Q: What does r²SCAN give for Rh5Ag in Cmmm?
A: The compression modulus is 236 GPa.

Task: estimate the PET-MAD-S 1.6 (machine-learned potential) result for HgCa4Te4S in Immm, #71.
Answer: mean atomic volume 30 Å^3/atom

Task: estimate the HSE result for Al6In2Sb5As3 in P3m1, #156 ((0001) plane strained biaxially by -1.5%, remaining dimensions unchanged).
Answer: computed minimum direct energy gap 0.407 eV and median of the energy distribution of optical transitions 4.411 eV

Task: estimate the GGA-PBEsol result for PtLaGe2 in Cmcm, #63 (uniaxially strained by +3.6% along [010]).
Answer: computed VBM–CBM gap 0.0 eV

Q: What does optPBE-vdW give for Co2Cu2In2BiSb in P1 (P1 order with 67% unlike pairs) (remark: doubtful: it includes the strain energy of another functional's geometry)?
A: The relative energy E_rel (reference: Pm ordering) is -2.410 meV atom⁻¹.

Task: estimate the r2SCAN+D3(BJ) result for GeCl2Br2 in C2/c, #15 (P = 6 GPa).
Answer: computed minimum direct energy gap 3.469 eV

Q: What does GGA-PBEsol give for Ni3Co3FeMn in P4mm, #99 (biaxially strained by +2.4% in the (001) plane)?
A: The mean atomic volume is 11 Å^3/atom.

Task: estimate the GGA-PBEsol result for Cu3AgAl4O8 in R-3m.
Answer: mean atomic volume 10 Å^3/atom

Task: estimate the GGA-PBEsol result for Hf7Te in Fm-3m, #225.
Answer: DOS within ~0.2 eV of EF 1.120 states/eV per atom, modulus of rigidity (Hill average) 50.61 GPa, Young's modulus E in the Hill approximation 132.4 GPa, stiffness matrix element C11 153.3 GPa, stiffness matrix element C12 96.15 GPa and stiffness matrix element C44 74.22 GPa

Q: What does r2SCAN+D3(BJ) give for technetium hexafluoride in R-3, #148 (P = 2 GPa)?
A: The a is 4.750 Å, the c lattice constant is 13.10 Å, the crystal density is 4.123 g/cc, the mean NN distance is 1.822 Å, the shortest center-to-vertex distance in the Tc coordination polyhedron is 1.822 Å and the longest Tc bond length in the first coordination shell is 1.822 Å.
As measured, TcF6 (Im-3m) at ambient pressure has a density of 3 g/cm³.

Q: What does r²SCAN give for In4Au3Ni5 in P3m1, #156?
A: The crystal density is 11.86 g/cc, the mean NN distance is 2.624 Å, the a is 4.387 Å, the c lattice constant is 11.29 Å and the average distance from the Au site to its 14 nearest neighbors is 2.968 Å.

Q: What does HSE give for nickel titanate in R32, #155 (R32-type order, 75% pairs of dissimilar atoms) (remark: doubtful: it includes the strain energy of another functional's geometry)?
A: The total energy minus that of the R-3 configuration in which 25% of pairs are unlike is 43.10 meV atom⁻¹.